DFT results

formula  case  functional  remark  result
monoclinic (P21/c) HfO$_2$ with Al on 3.12% of cation sites and H on 1.56% of anion sites  0 GPa, Hf$_{31}$AlO$_{63}$H quasirandom supercell, single configuration  r²SCAN+rVV10  -  tr(ε^S)/3 (static, relative) 16.9; lowest principal static dielectric constant at constant strain 14.0; middle principal static relative permittivity at fixed strain 17.7; maximum principal value of the clamped static dielectric tensor (constant strain) 19.1
rutile TiO2 with 1 Sc for Ti and 1 interstitial Li in 16 formula units  lowest arrangement found, stress-free, space group P1, the ideal rutile cell's axes a ≤ b, single domain at 0 K and fixed strain  DFT (PBEsol)  the same calculation in r2SCAN+rVV10 missed its lab check; the rutile cell can't hold a distortion that may lower it; the cell is polar, so this may be a frozen ferroelectric's response; undoped rutile TiO2 comes out much too soft  mean static dielectric constant ε$_0$ 213; zero-frequency relative permittivity along a 175; b-axis static dielectric constant 178; static dielectric constant along c 285
vacancy-compensated Tb-doped Pca2₁ Hf$_{0.5}$Zr$_{0.5}$O$_2$, Tb on 18.8% of cation sites and vacancies on 4.69% of O sites  0 GPa, Hf$_{13}$Zr$_{13}$Tb$_6$O$_{61}$ quasirandom supercell, single configuration  r2SCAN meta-GGA  the polar phase is strongly distorted; a more distorted form of the stress-free polar phase is lower  tr(ε^S)/3 (static, relative) 25.4; static k value along the long a-axis at fixed strain 21.7; static dielectric constant along b at fixed strain 24.8; clamped static relative permittivity along the polar axis c 29.8
perovskite SrZrO3 with 2 In for Zr and 1 O vacancy in 8 formula units  lowest arrangement found, stress-free, space group Pm, pseudocubic axes a ≤ b ≤ c, single domain at 0 K and fixed strain  DFT-LDA  the same calculation in r2SCAN+rVV10 missed its lab check  mean static dielectric constant ε$_0$ 26.3; zero-frequency relative permittivity along a 30.0; b-axis static dielectric constant 24.2; static dielectric constant along c 24.8
monoclinic (P21/c) Hf0.5Zr0.5O2 with Li on 6.25% of the cation sites and compensating vacancies on 4.69% of the O sites  stress-free, one quasi-random Hf15Zr15Li2O61 cell  DFT-LDA  -  tr(ε^S)/3 (static, relative) 17.5; lowest principal static dielectric constant at constant strain 15.2; middle principal static relative permittivity at fixed strain 18.3; maximum principal value of the clamped static dielectric tensor (constant strain) 19.0
vacancy-compensated N-doped HfO$_2$ (monoclinic, P21/c) with 3.12% N on anion sites and 1.56% vacancies on O sites  sharing the in-plane lattice of the polar phase's (001) film at 0% biaxial strain, in the orientation where its own energy is lowest, Hf$_{32}$O$_{61}$N$_2$ computational cell  DFT (PBEsol)  not checked against measurements  tr(ε^S)/3 (static, relative) 18.2; static ε$_{zz}$ at fixed strain, z along the film normal, the long axis along z and the twofold axis normal to z 15.6; average high-frequency dielectric constant ε$_∞$ 5.05; lowest principal static dielectric constant at constant strain 15.3; middle principal static relative permittivity at fixed strain 19.5; maximum principal value of the clamped static dielectric tensor (constant strain) 19.7
monoclinic (P21/c) Hf$_{0.5}$Zr$_{0.5}$O$_2$ with Sc on 3.12% of cation sites and F on 1.56% of anion sites  0 GPa, Zr$_{16}$Hf$_{15}$ScO$_{63}$F quasirandom supercell, single configuration  r2SCAN meta-GGA  -  tr(ε^S)/3 (static, relative) 18.7; lowest principal static dielectric constant at constant strain 15.5; middle principal static relative permittivity at fixed strain 19.4; maximum principal value of the clamped static dielectric tensor (constant strain) 21.0
SrHfO$_3$ (perovskite, 8 f.u.) with Er-for-Hf substitution (×2) and O vacancy (×1)  lowest-energy config. found, stress = 0, SG Pm, pseudocubic a ≤ b ≤ c, single domain, 0 K, const. strain  DFT-LDA  the same calculation in r2SCAN+rVV10 missed its lab check  mean static dielectric constant ε$_0$ 26.4; zero-frequency relative permittivity along a 30.9; b-axis static dielectric constant 23.8; static dielectric constant along c 24.5
Sr-doped monoclinic HfO$_2$ (P21/c) with 3.12% of cation sites doped, charge-compensating O vacancies on 1.56% of O sites and uncompensated O vacancies on a further 3.12%  0 GPa, Hf$_{31}$SrO$_{61}$ quasirandom supercell, single configuration  r²SCAN+rVV10  not checked against measurements  tr(ε^S)/3 (static, relative) 17.7; average high-frequency dielectric constant ε$_∞$ 4.98; lowest principal static dielectric constant at constant strain 14.6; middle principal static relative permittivity at fixed strain 18.5; maximum principal value of the clamped static dielectric tensor (constant strain) 19.9
In-doped rutile TiO$_2$ with 2 In replacing Ti and 2 interstitial H per 8 formula units  lowest arrangement found, stress-free, space group Pm, the ideal rutile cell's axes a ≤ b, single domain at 0 K and fixed strain  DFT-LDA  the same calculation in r2SCAN+rVV10 missed its lab check; undoped rutile TiO2 comes out much too soft  mean static dielectric constant ε$_0$ 61.6; zero-frequency relative permittivity along a 64.6; b-axis static dielectric constant 71.6; static dielectric constant along c 48.5
rutile-phase TiO$_2$ containing 1 Y in place of Ti and 1 Cl in place of O per 16 formula units  stress-free monoclinic cell (Cm), most stable ordering examined, axes of the rutile prototype with a ≤ b, constant-strain values for one domain at 0 K  DFT (PBEsol)  the same calculation in r2SCAN+rVV10 missed its lab check; the rutile cell can't hold a distortion that may lower it; a very soft mode makes the permittivity uncertain along one axis; the cell is polar, so this may be a frozen ferroelectric's response; undoped rutile TiO2 comes out much too soft  mean static dielectric constant ε$_0$ 159; zero-frequency relative permittivity along a 171; b-axis static dielectric constant 171; static dielectric constant along c 135
anatase TiO$_2$ co-doped with 1 P on Ti and 1 N on O sites per 16 formula units  lowest-energy arrangement identified, zero stress, space group P1, ideal anatase setting with a ≤ b, monodomain, clamped (constant-strain) response at 0 K  DFT-LDA  the same calculation in r2SCAN+rVV10 missed its lab check; the cell is polar, so this may be a frozen ferroelectric's response  mean static dielectric constant ε$_0$ 38.0; zero-frequency relative permittivity along a 44.9; b-axis static dielectric constant 44.8; static dielectric constant along c 24.3
tetragonal (P42/nmc) ZrO2 with La on 9.38% of the cation sites and V on 9.38% of the cation sites  stress-free, one quasi-random Zr26La3V3O64 cell  HSE06 hybrid DFT  the same calculation in r2SCAN+rVV10 missed its lab check; the tetragonal cell is distorted, and is tetragonal only on average  tr(ε^S)/3 (static, relative) 34.8; lowest principal static dielectric constant at constant strain 25.6; middle principal static relative permittivity at fixed strain 35.7; maximum principal value of the clamped static dielectric tensor (constant strain) 43.0
perovskite-phase SrZrO$_3$ with 1 magnesium and 2 tantalum co-substituted for zirconium in every 8 formula units  lowest-energy configuration found, zero stress, SG P$\bar{1}$, pseudocubic a ≤ b ≤ c, single-domain, 0 K, strain held fixed  DFT-LDA  the same calculation in r2SCAN+rVV10 missed its lab check  mean static dielectric constant ε$_0$ 35.9; zero-frequency relative permittivity along a 35.4; b-axis static dielectric constant 38.2; static dielectric constant along c 34.1
(Si, Sn) co-doped monoclinic ZrO$_2$ (P21/c) with 3.12% Si and 3.12% Sn on the cation sites  0 GPa, Zr$_{30}$SiSnO$_{64}$ quasirandom supercell, single configuration  DFT-LDA  -  tr(ε^S)/3 (static, relative) 18.9; lowest principal static dielectric constant at constant strain 15.8; middle principal static relative permittivity at fixed strain 19.4; maximum principal value of the clamped static dielectric tensor (constant strain) 21.4
rock-salt MgO with 1 Ti for Mg and 1 Mg vacancy in 16 formula units  lowest arrangement found, stress-free, space group I4/mmm, pseudocubic axes a ≤ b ≤ c, single domain at 0 K and fixed strain  DFT (PBEsol)  the same calculation in r2SCAN+rVV10 missed its lab check; r2SCAN+rVV10 misses the rise in permittivity seen in real (Be,Mg)O films  mean static dielectric constant ε$_0$ 13.2; zero-frequency relative permittivity along a 14.2; b-axis static dielectric constant 14.2; static dielectric constant along c 11.2
Zn/W co-substituted Pca2₁ Hf$_{0.5}$Zr$_{0.5}$O$_2$ (Zn on 3.12% of cation sites, W on 3.12% of cation sites)  0 GPa, Hf$_{15}$Zr$_{15}$ZnWO$_{64}$ quasirandom supercell, single configuration  r2SCAN meta-GGA  -  tr(ε^S)/3 (static, relative) 24.9; static k value along the long a-axis at fixed strain 21.3; static dielectric constant along b at fixed strain 27.0; clamped static relative permittivity along the polar axis c 26.4
(Mg, Ta) co-doped monoclinic HfO$_2$ (P21/c) with 3.12% Mg and 6.25% Ta on the cation sites  0 GPa, Hf$_{29}$Ta$_2$MgO$_{64}$ quasirandom supercell, single configuration  HSE06 hybrid DFT  -  tr(ε^S)/3 (static, relative) 17.5; lowest principal static dielectric constant at constant strain 14.7; middle principal static relative permittivity at fixed strain 18.1; maximum principal value of the clamped static dielectric tensor (constant strain) 19.8
monoclinic (P21/c) HfO2 with Be on 3.12% of the cation sites and compensating vacancies on 1.56% of the O sites  clamped to the polar phase's (111) plane at -2% biaxial strain, in its own lowest orientation, one quasi-random Hf31BeO63 cell  r²SCAN+rVV10  not checked against measurements; the monoclinic phase is strongly distorted  tr(ε^S)/3 (static, relative) 20.2; clamped out-of-plane static permittivity, long axis ≈55° and twofold axis ≈55° from the film normal, normal within its acute angle 20.3; average high-frequency dielectric constant ε$_∞$ 4.52; lowest principal static dielectric constant at constant strain 15.0; middle principal static relative permittivity at fixed strain 19.9; maximum principal value of the clamped static dielectric tensor (constant strain) 25.7
P21/c HfO$_2$ with 6.25% of the cations replaced by Ba, charge-balanced by O vacancies at 3.12% site concentration  coherent with the (111) plane of the polar phase at +2% biaxial strain, in its own most stable orientation, one SQS supercell (Hf$_{30}$Ba$_2$O$_{62}$)  DFT-LDA  not checked against measurements; the monoclinic phase is strongly distorted  tr(ε^S)/3 (static, relative) 31.2; clamped out-of-plane static permittivity, long axis ≈55° and twofold axis ≈55° from the film normal, normal within its acute angle 31.5; average high-frequency dielectric constant ε$_∞$ 4.92; lowest principal static dielectric constant at constant strain 19.9; middle principal static relative permittivity at fixed strain 25.7; maximum principal value of the clamped static dielectric tensor (constant strain) 47.9
tetragonal polymorph of Hf$_{0.5}$Zr$_{0.5}$O$_2$ (P42/nmc) with 6.25% of its cation sites taken by La and 3.12% by W  0 GPa, Zr$_{15}$Hf$_{14}$La$_2$WO$_{64}$ quasirandom supercell, single configuration  HSE06 hybrid DFT  the same calculation in r2SCAN+rVV10 missed its lab check; the tetragonal cell is distorted, and is tetragonal only on average  tr(ε^S)/3 (static, relative) 40.5; lowest principal static dielectric constant at constant strain 22.5; middle principal static relative permittivity at fixed strain 48.5; maximum principal value of the clamped static dielectric tensor (constant strain) 50.4
tetragonal polymorph of HfO$_2$ (P42/nmc) with 3.12% of its cation sites taken by Mg and 3.12% by Mo  0 GPa, Hf$_{30}$MgMoO$_{64}$ quasirandom supercell, single configuration  HSE06 hybrid DFT  the same calculation in r2SCAN+rVV10 missed its lab check; the tetragonal cell is distorted, and is tetragonal only on average; the cell is held, and may deform if free  tr(ε^S)/3 (static, relative) 43.2; lowest principal static dielectric constant at constant strain 19.3; middle principal static relative permittivity at fixed strain 53.5; maximum principal value of the clamped static dielectric tensor (constant strain) 56.9
perovskite-phase CaTiO$_3$ with 1 bismuth and 1 sodium co-substituted for calcium in every 8 formula units  lowest-energy config. found, stress = 0, SG Pm, pseudocubic a ≤ b ≤ c, single domain, 0 K, const. strain  DFT-LDA  the same calculation in r2SCAN+rVV10 missed its lab check; the perovskite cell's tilts and polarity may come from its cation order; the cell is polar, so this may be a frozen ferroelectric's response; r2SCAN+rVV10 overestimates undoped CaTiO3's permittivity  mean static dielectric constant ε$_0$ 163; zero-frequency relative permittivity along a 171; b-axis static dielectric constant 202; static dielectric constant along c 115
P21/c Hf$_{0.25}$Zr$_{0.75}$O$_2$ with 3.12% of the cations replaced by Ba, charge-balanced by O vacancies at 1.56% site concentration  0 GPa, Zr$_{24}$Hf$_7$BaO$_{63}$ quasirandom supercell, single configuration  DFT (PBEsol)  -  tr(ε^S)/3 (static, relative) 20.5; lowest principal static dielectric constant at constant strain 16.9; middle principal static relative permittivity at fixed strain 21.8; maximum principal value of the clamped static dielectric tensor (constant strain) 22.8